Simulation summary

Q: What does LDA give for Ba4AsSe2 (Cmcm, No. 63) (remark: doubtful: it includes the strain energy of another functional's geometry)?
A: The heat of formation is -1.62 eV/atom.

Q: What does r²SCAN give for C15 HfCr2?
A: The unit-cell parameter a is 7.054 Å.
In experiments on HfCr2 (Fd-3m), a = 7.14 Å (C15).

Q: What does SevenNet-0 (machine-learned potential) give for LaCuO3 (Pbcm, No. 57)?
A: The compression modulus is 109 GPa.

Q: What does r²SCAN give for Te_S (5-fold site) in Sc3S4 (P-1, No. 2) (1 in 16)?
A: The unit-cell parameter a is 3.721 Å, the unit-cell parameter b is 6.479 Å, the unit-cell parameter c is 6.430 Å, the average distance from the impurity site to the 5 nearest atoms is 2.842 Å and the volume change per atom is 2.883 %.

Task: estimate the GGA-PBEsol result for HfTi4S4Se6 (P3m1, No. 156).
Answer: D(E) averaged from about 0.4 eV below to about 0.4 eV above EF 0.358 states/eV per atom

Q: What does GGA-PBEsol give for MgRhPdZn (110) (F-43m, No. 216) (4.3 Å film)?
A: The surface energy per unit area is 1.57 J/m^2.

Q: What does BEEF-vdW give for a neutral Sb vacancy (site 3 of 3) in In4AsSb3 (Pm) (32-atom cell, from the pure elements) (remark: doubtful: it includes the strain energy of another functional's geometry)?
A: The defect formation energy is 1.21 eV.

Q: What does GGA-PBEsol give for Ni_Mg in magnesium metasilicate post-perovskite (1 in 10)?
A: The total spin magnetic moment of the cell is 2 μ_B and the largest local spin magnetic moment μ_spin is 1.505 μ_B.

Task: estimate the r²SCAN result for Ir substituting for Pd in L12 PdCu3 (Pm-3m) (1 in 8).
Answer: unit-cell parameter a 3.671 Å, average distance from the impurity site to the 12 nearest atoms 2.583 Å and volume change per atom -0.098 %

Task: estimate the r²SCAN result for Zn substituting for Au (site 1 of 3) in Ca3Au4 (R-3) (1 in 16).
Answer: D(E) averaged from about 0.4 eV below to about 0.4 eV above EF 0.425 states/eV per atom

Q: What does HSE06 give for V_Sn^{×} (next to 1 Ge, 2 Si and 1 Sn) in Sn5Ge4Si7 (Pm, No. 6) (32-atom cell)?
A: The calculated gap between the highest occupied and lowest unoccupied levels is 0.000 eV.

Q: What does MACE-MPA-0 (machine-learned potential) give for Rb2K2OBr2 (I4/mmm, No. 139)?
A: The elastic modulus C44 is 5.14 GPa, the Voigt-Reuss-Hill Poisson ratio ν_VRH is 0.279, the longitudinal sound velocity vl (polycrystalline) is 2.903 km s⁻¹, the transverse sound velocity vt of the polycrystalline aggregate is 1.607 km s⁻¹ and the ΘD (elastic) is 163.8 K.